Simulation summary

ωB97M-V//ωB97X-D3(BJ) gives the gas-phase DEA reaction SiFBrI + e⁻ → SiBrI + F⁻ (remark: not checked against measurements) a thermochemical threshold at 0 K of 1.22 eV.

CCSD(T)//ωB97X-D3(BJ) gives the Cl-loss channel forming TiF⁻ in DEA to gaseous TiFCl (remark: not checked against measurements) a thermochemical threshold at 0 K of 3.99 eV.

B2GP-PLYP-D3(BJ)//ωB97X-D3(BJ) gives the gas-phase ion-pair formation e⁻ + InH3(NCMe) → InH2(NCMe)⁺ + H⁻ + e⁻ (NCMe: acetonitrile) (remark: not checked against measurements) a thermochemical threshold at 0 K of 7.84 eV.

r2SCAN-D4//ωB97X-D3(BJ) predicts that the gas-phase dissociative ionization e⁻ + C6H5I → Ph⁺ + I + 2 e⁻ (parent molecule: iodobenzene) has a thermochemical threshold at 0 K of 10.95 eV.

ωB97M-V//ωB97X-D3(BJ) predicts that the gas-phase dissociative ionization e⁻ + TaEtCl → TaCl⁺ + C2H5 + 2 e⁻ (remark: not checked against measurements; a ground state's spin is unsure) has a thermochemical threshold at 0 K of 10.78 eV.

ωB97M-V//ωB97X-D3(BJ) gives electron-impact ion-pair formation from gas-phase ZrH2Cl giving ZrHCl⁺ and H⁻ (remark: not checked against measurements; a structure keeps a stray imaginary mode) a thermochemical threshold at 0 K of 9.39 eV.

r2SCAN-D4//ωB97X-D3(BJ) gives the Cl-loss channel forming NO2⁻ in DEA to gaseous ClNO2 (remark: not checked against measurements) a thermochemical threshold at 0 K of -0.34 eV.

CCSD(T)//ωB97X-D3(BJ) predicts that the H-loss channel forming SiH3SiH⁻ in DEA to gaseous Si2H5 (remark: not checked against measurements) has a thermochemical threshold at 0 K of 1.40 eV.